Calculated properties

orthorhombic HfV2O6 (space group Pbcn)
functional: r2SCAN+U
calculated energy band gap: 0.8 eV

MgZn2P2 (space group P-3m1)
functional: r2SCAN+rVV10
rigidity modulus: 45 GPa
elastic modulus: 115 GPa

tetragonal LaAgIn5 (space group P4/mmm)
functional: Meep, on r2SCAN+rVV10
contrast for dense lines and spaces on the mask: 93.7 %
mask-induced best-focus difference between two pitches: 17.5 nm

trigonal Ba2AlV2F11 (space group P3_2)
functional: r2SCAN+U
mean free path at which the normalized cumulative κph reaches 0.5 at room temperature in r²SCAN+U BTE calculations: 4.1 nm
Γ_4ph/Γ_total of heat-carrying phonons at room temperature (r2SCAN+U, BTE): 17.4 %

inverse perovskite La3InO, spin-orbit: if heavy
functional: anisotropic Eliashberg theory in r2SCAN
anisotropic Eliashberg Tc with the r2SCAN functional (incl. SOC correction, if any): 0.0 K

rhombohedral Na2Sr2Ag15 (space group R-3m)
functional: r2SCAN meta-GGA
calculated energy band gap: 0.0 eV

tetragonal Ti2VMo2 (space group I4mm)
functional: r2SCAN meta-GGA
net magnetization: 0.0 μB per atom

rhombohedral Hf4C3O (space group R-3m)
functional: r2SCAN meta-GGA
density: 12.83 g/cc
E_compound − E_competing phases: 68 meV/atom
cohesion energy: 7.89 eV atom⁻¹
density of states at the Fermi level: 0.29 per eV per atom

Cd3ZnS4 (space group P-43m)
functional: DD-r2SCANH with spin-orbit coupling
calculated energy band gap: 2.8 eV

rock-salt CdS (space group Fm-3m), temperature: 600, bands: hse06, carriers: holes, doping: 21
functional: AMSET (r2SCAN's bands fitted to HSE06's, with spin-orbit coupling)
μp at 600 K from AMSET: 13 cm² V⁻¹ s⁻¹
AMSET-calculated p-type mobility at 600 K along the axis with the second-highest mobility: 13 cm² V⁻¹ s⁻¹
POP share of the total hole scattering rate at 600 K (pure crystal): 90 %
1/τ_POP (holes, pure crystal, 600 K): 252.4 per ps
AMSET hole mobility at p = 10²¹ cm⁻³ and 600 K: 47 cm² V⁻¹ s⁻¹
electrical conductivity at a hole concentration of 10²¹ cm⁻³ and 600 K (AMSET): 7532 S/cm

CuHg2BS4 (space group I-42m)
functional: r2SCANh
remark: without LO-TO splitting
top zone-centre optical mode: 580 cm-1

Rb2SiP2 (space group Ibam)
functional: r2SCAN+rVV10
calculated smallest direct band-gap energy Eg,dir: 2.08 eV

tetragonal Mg4Te3Se (space group P-4m2), gap: G0W0, wavelength: 589, thickness: 10000
functional: G0W0 from r2SCAN
calculated G0W0 band gap to which the spectrum is shifted: 3.93 eV

rhombohedral Ho3ScO6 (space group R-3), temperature: 300, mass of: Sc, mass: 164.9
functional: Boltzmann equation in r2SCAN, with Sc's mass set to 164.9
κl,avg (300 K, BTE, r2SCAN, mass of one element modified): 12.27 W/(m K)
maximum directional κL at room temperature from the r2SCAN phonon Boltzmann transport equation with one element's mass modified: 12.62 W/(m K)
smallest principal component of the lattice thermal conductivity tensor at room temperature from the Boltzmann transport equation with r²SCAN and a modified mass for one element: 11.57 W/(m K)
lattice thermal conductivity anisotropy κ_max/κ_min at room temperature with one element's mass changed (BTE, r2SCAN): 1.09
r2SCAN BTE isotope-pure κph at room temperature, averaged over directions, with one element assigned a different mass: 12.27 W/(m K)
r²SCAN BTE mode-averaged phonon linewidth normalized by frequency at room temperature with mass substitution on one element: 1.50 %

FeTiSbO6 (space group P42nm)
functional: PBEsol+DMFT at 600 K with no U on the anions, paramagnetic, at long wavelengths
long-wavelength refractive index from DMFT: 2.406

HfTaPt6 (space group P63/mmc)
functional: r2SCAN meta-GGA
hyperbolic bandwidth: 0.00 eV
C* value in CIELAB colour space: 8
color coordinate L*: 77
colour coordinate a*: 4
b* value: -6
lowest plasma energy ħω_p over all polarisations: 2.12 eV